Computed values

According to OFR2, tetragonal BaIrNiSi2 (I-4m2, tetragonal) has an average DOS within approximately ±0.4 eV of the Fermi level of 0.537 states/eV per atom.
At the rev-vdW-DF2 level, Sc5Si2Bi (Fmmm) shows an average DOS within approximately ±0.4 eV of the Fermi level of 1.175 states/eV per atom.
At the v2-sregTM level, Be substituting for Pt in L12 Pt3Sn (Pm-3m) (8.33% Be) shows an average DOS within approximately ±0.4 eV of the Fermi level of 0.351 states/eV per atom.
According to r2SCAN meta-GGA, the neutral Sr vacancy in cubic ordered Sr0.5Ca0.5Ga2 (F-43m, cubic) (48-atom host supercell) (remark: doubtful) has an average DOS within approximately ±0.4 eV of the Fermi level of 0.506 states/eV per atom.
According to r2SCAN meta-GGA, substitutional Zr on the Ti site (site 1 of 2) in rhombohedral SrTi4O8 (R-3m, rhombohedral) (1 out of 8) has an average DOS within approximately ±0.4 eV of the Fermi level of 0.588 states/eV per atom.
According to r2SCAN+rVV10, the neutral S vacancy (site 2 of 6) in trigonal NbSnPtS6 (P3m1, trigonal) (36-atom host supercell) has an average DOS within approximately ±0.4 eV of the Fermi level of 0.226 states/eV per atom.
According to HSEsol, cubic Ti6TlSnC2 (Fm-3m, cubic) has an average DOS within approximately ±0.4 eV of the Fermi level of 0.530 states/eV per atom, a Hill-averaged shear modulus GH of 76.34 GPa, a Young's modulus (Voigt–Reuss–Hill average) of 200.2 GPa, a highest zone-center phonon frequency of the computed cell of 662.3 cm-1, a ΔH_mix relative to Ti3SnC (Pm-3m) and Ti3TlC (Pm-3m) of -10.73 meV per atom and a Poisson's ratio (Hill) of 0.311.
According to TM, substitutional Pb on the Pt site (site 2 of 2) in monoclinic Pt3CuAl8 (C2/m, monoclinic) (1 out of 9) has an average DOS within approximately ±0.4 eV of the Fermi level of 0.353 states/eV per atom.
According to OFR2, substitutional Ga on the In site in rhombohedral AgInSe2 (silver indium diselenide) (R-3m, rhombohedral) (1 out of 7) has an average DOS within approximately ±0.4 eV of the Fermi level of 0.326 states/eV per atom.
According to HSE12s, the neutral Sn vacancy in hexagonal CaYPt4Sn2 (P-6m2, hexagonal) (32-atom host supercell) has an average DOS within approximately ±0.4 eV of the Fermi level of 0.404 states/eV per atom.
At the sX-LDA level, the neutral Al vacancy (4-fold site) in tetragonal Sr2AuZn4Al3 (P-4m2, tetragonal) (40-atom host supercell) shows an average DOS within approximately ±0.4 eV of the Fermi level of 0.419 states/eV per atom.
At the HSE06 hybrid DFT level, substitutional O on the C site (next to 6 Nb) in triclinic TiNb5C2N4 (P1, triclinic) (1 out of 8) shows an average DOS within approximately ±0.4 eV of the Fermi level of 0.288 states/eV per atom.